{"formula": "Ca1 Pd2 Sn1", "sg": "P63/mmc, no. 194", "case": "119Sn Mössbauer resonance", "xc": "r2SCAN", "isomer shift against CaSnO3 or SnO2 (Sn) [mm/s]": 1.72, "quadrupole splitting (Sn) [mm/s]": -1.62, "field gradient Vzz (Sn) [×10²¹ V/m²]": 19.5, "field gradient's asymmetry (Sn)": 0.00}
{"formula": "Cu2 In2 Sn1", "sg": "C2/c, no. 15", "xc": "r2SCAN", "states at Fermi level with spin-orbit coupling [per eV per atom]": 0.31}
{"formula": "C24H24BN", "sg": "I-42m, no. 121", "xc": "r²SCAN with spin–orbit coupling", "valence spin splitting [meV]": 0.00, "conduction spin splitting [meV]": 0.00}
{"formula": "La1 Mn1 N1 Si1", "sg": "P4/nmm, no. 129", "xc": "r2SCAN", "remark": "metallic, and in good metals electrons carry most of the heat", "bulk over shear modulus": 1.49, "longitudinal sound speed [km/s]": 5.77, "transverse sound speed [km/s]": 3.44, "mean sound speed [km/s]": 3.80, "Debye temperature [K]": 448, "minimum lattice thermal conductivity [W/(m K)]": 1.1}
{"formula": "Cs3 Np3 Se8 Sn1", "sg": "R-3m, no. 166", "xc": "r²SCAN+rVV10", "plasma frequency [eV]": 1.42, "rms Fermi velocity [×10⁵ m/s]": 2.94, "resistivity times mean free path [×10⁻¹⁶ Ω m²]": 75.8, "lowest plasma frequency [eV]": 0.25, "highest plasma frequency [eV]": 1.73, "resistivity times mean free path along best axis [×10⁻¹⁶ Ω m²]": 51.2}
{"formula": "body-centered cubic K", "xc": "r2SCAN", "electrons per atom (filled shells, K 3p)": 6.0, "band centre from the Fermi level (filled shells, K 3p) [eV]": -16.32}
{"formula": "H1 Nb1 Po2", "sg": "R3m, no. 160", "xc": "r²SCAN+rVV10", "nearest neighbours (Nb–H) [Å]": 2.12, "nearest neighbours (H–Po) [Å]": 2.92, "nearest neighbours (Nb–Po) [Å]": 2.92}
{"formula": "Cu1 Pt1 Sc1", "sg": "Cmcm, no. 63", "xc": "r2SCAN", "permittivity at 633 nm (ε1)": -2.0, "permittivity at 633 nm (ε2)": 14}
{"formula": "Cu1 Sn6 Sr2", "sg": "Amm2, no. 38", "xc": "r2SCAN", "calculated band gap [eV]": 0.00}
{"formula": "V4W3Cr2", "sg": "C2/m", "xc": "r2SCAN", "reflectance (450 nm) [%]": 58, "reflectance (550 nm) [%]": 58, "reflectance (633 nm) [%]": 58, "reflectance (650 nm) [%]": 58}
{"formula": "Fe11 V1 Y1", "sg": "Imm2, no. 44", "xc": "r2SCAN", "bulk modulus [GPa]": 144}
{"formula": "ZrTiIr2Sb2", "sg": "Pm", "xc": "r2SCAN", "mean Bader basin volume (Zr) [Å³]": 14.1, "mean Bader basin volume (Ti) [Å³]": 10.9, "mean Bader basin volume (Ir) [Å³]": 24.9, "mean Bader basin volume (Sb) [Å³]": 23.3}
{"formula": "B3 Mn7", "sg": "P63mc, no. 186", "xc": "r2SCAN", "plasma frequency [eV]": 1.74, "rms Fermi velocity [×10⁵ m/s]": 1.50, "resistivity times mean free path [×10⁻¹⁶ Ω m²]": 27.0, "lowest plasma frequency [eV]": 1.49, "highest plasma frequency [eV]": 2.16, "resistivity times mean free path along best axis [×10⁻¹⁶ Ω m²]": 17.9}
{"formula": "BaAg2InSe4", "sg": "I-42m", "xc": "r²SCAN+rVV10", "volume [Å³/atom]": 26.8}
{"formula": "Cu1 O24 P6 Ti3 V2", "sg": "P1, no. 1", "xc": "r²SCAN+U", "energy of formation [eV/atom]": -2.60}
{"formula": "Cr1 Fe2 I8", "sg": "Cm, no. 8", "xc": "r²SCAN+U+rVV10", "mean Bader charge (Fe) [e]": 1.07, "mean Bader charge (Cr) [e]": 1.23, "mean Bader charge (I) [e]": -0.42}
{"formula": "Heusler Pd2MnIn", "xc": "r2SCAN", "mean Bader basin volume (Pd) [Å³]": 18.6, "mean Bader basin volume (Mn) [Å³]": 11.8, "mean Bader basin volume (In) [Å³]": 15.8}
{"formula": "Rb3CdCr2Cl9", "sg": "P-3m1", "xc": "r²SCAN+U+rVV10", "net moment [μB/atom]": 0.53}
{"formula": "BaPtAgIn", "sg": "R3m", "xc": "r2SCAN", "plasma frequency [eV]": 4.73, "rms Fermi velocity [×10⁵ m/s]": 6.66, "resistivity times mean free path [×10⁻¹⁶ Ω m²]": 16.7, "lowest plasma frequency [eV]": 2.47, "highest plasma frequency [eV]": 5.52, "resistivity times mean free path along best axis [×10⁻¹⁶ Ω m²]": 12.9}
{"formula": "Mg2 Ni2 Zn1", "sg": "Immm, no. 71", "xc": "r2SCAN", "plasma frequency [eV]": 5.62, "rms Fermi velocity [×10⁵ m/s]": 6.38, "resistivity times mean free path [×10⁻¹⁶ Ω m²]": 10.7, "lowest plasma frequency [eV]": 4.96, "highest plasma frequency [eV]": 6.26, "resistivity times mean free path along best axis [×10⁻¹⁶ Ω m²]": 8.61}
{"formula": "Cr5 N4 Ta3", "sg": "P4mm, no. 99", "xc": "r²SCAN with spin–orbit coupling", "magnetic anisotropy constant [MJ/m³]": 2.39, "magnetic anisotropy energy [meV per magnetic atom]": 0.39, "spin magnetisation [T]": 0.14}
{"formula": "Cu1 Mg8 Rh2", "sg": "C2/m, no. 12", "xc": "r2SCAN", "interband ε2 (3 eV)": 9.5, "interband ε2 (5 eV)": 3.7}
{"formula": "As2 C2 Hf1 Ti3", "sg": "P3m1, no. 156", "xc": "r2SCAN", "states at the Fermi level [per eV per atom]": 0.68}
{"formula": "B4 Ti1 W3", "sg": "Pmm2, no. 25", "xc": "r2SCAN", "reflectance (450 nm) [%]": 50, "reflectance (550 nm) [%]": 52, "reflectance (633 nm) [%]": 53, "reflectance (650 nm) [%]": 54}
{"formula": "patronite VS4", "sg": "C2/c, no. 15", "xc": "HSE06", "calculated band gap [eV]": 2.47, "experimental value": "band gap = 1.0 eV (approximate)"}
{"formula": "Ac1 As2 O8 Rh1", "sg": "C2/m, no. 12", "xc": "r2SCAN", "energy of formation [eV/atom]": -1.84}
{"formula": "Ba1 Ca1 Mn1 Te3", "sg": "Cmcm, no. 63", "xc": "r²SCAN+rVV10", "electrons per atom (filled shells, Ba 5p)": 6.0, "band centre from the valence band top (filled shells, Ba 5p) [eV]": -13.05, "electrons per atom (filled shells, Mn 3d)": 5.4, "band centre from the valence band top (filled shells, Mn 3d) [eV]": -2.84, "electrons per atom (filled shells, Te 5s)": 1.9, "band centre from the valence band top (filled shells, Te 5s) [eV]": -10.11}
{"formula": "Ti6Co5Ir", "sg": "Immm", "case": "193Ir Mössbauer spectrum", "xc": "r2SCAN", "isomer shift against Ir metal (Ir) [mm/s]": 2.32}
{"formula": "Nb1 Pd14 Zn1", "sg": "P4/mmm, no. 123", "xc": "r2SCAN", "quadrupole coupling size (Zn) [MHz]": 0.899, "highest NQR line (Zn) [MHz]": 0.270}
{"formula": "Ca1 Se2", "sg": "I4/mcm, no. 140", "xc": "r2SCAN", "energy above hull [meV/atom]": 59, "cohesive energy [eV/atom]": 3.87, "density [g/cm³]": 4.46}
{"formula": "Cl7 K1 Sb2", "sg": "P-1, no. 2", "xc": "r²SCAN+rVV10", "nearest neighbours (Sb–Cl) [Å]": 2.42, "nearest neighbours (K–Cl) [Å]": 3.20}
{"formula": "LaMgGa", "sg": "Pnma", "xc": "r2SCAN", "nearest neighbours (La–Ga) [Å]": 3.02, "nearest neighbours (Mg–Ga) [Å]": 3.25}